First-principles data

With DD-PBE0 on HSE06 geometries, we obtain for Re on Al's site in alpha-Al2O3 [R-3c] (charge +1, spin 3/2, about C3 symmetry, nucleus: Al with 6 O at 1.82 to 2.01 Å, 2.87 Å from the atom with the most spin, mean of 3 alike) a quadrupole coupling eQVzz/h of ²⁷Al of -2.74 MHz and a net spin on the atom (in its Voronoi cell) of 0.003 electrons.
Calculations on the V(Al)-Zn(Al) associate in aluminium nitride (charge -1, spin 3/2, about Cs symmetry, nucleus: Al with 4 N at 1.83 to 1.90 Å, 3.86 Å from the atom with the most spin, mean of 2 alike) with HSE06 hybrid DFT yield a quadrupole coupling eQVzz/h of ²⁷Al of -6.57 MHz, a field-gradient asymmetry η of 0.59, a net spin on the atom (in its Voronoi cell) of 0.003 electrons, a net s spin on the atom (in its PAW sphere) of -0.003 electrons, a net p spin on the atom (in its PAW sphere) of -0.004 electrons and a net d spin on the atom (in its PAW sphere) of 0.005 electrons.